DFT results

We ran DFT (PBEsol) on Ni5Cu4 in I4/mmm and found that its density of states N(E) averaged over approximately EF ± 0.4 eV is 1.441 states/eV per atom, its spin polarization near the Fermi level is -19.40 % and its maximum site-projected spin moment is 0.215 Bohr magnetons. We ran vdW-DF-C09 on a (11-20)-oriented surface of SrAg2Te2 in #164 (9.3 Å film) and found that its ionization potential is 4.40 eV. We ran PET-OMat-S (machine-learned potential) on Mg3LaY2Ir3 in #38 and found that its V/N is 21.3 Å³ per atom. When a (100)-oriented surface of double perovskite Sr2CuOsO6 (5.3 Å film) is calculated with DFT-LDA, the net magnetic moment μ is 0.00 Bohr magnetons per atom. We ran r2SCAN+D4 on Rb2CdZn2O4 in C2/m and found that its V/N is 15.9 Å³ per atom. We ran rVV10 on the point defect Ta_Nb in HfNbTe4 in #164 (1 in 4) and found that its substitution energy E_sub is 0.34 eV. We ran MVS on the point defect B_Si (site 1 of 2) in keatite (silicon dioxide) (1 in 12) and found that its cell spin magnetic moment is 1.006 Bohr magnetons and its maximum site-projected spin moment is 0.360 Bohr magnetons. We ran MS0 on Ir6Pt4NiPd in #2 and found that its density of states N(E) averaged over approximately EF ± 0.4 eV is 1.186 states/eV per atom.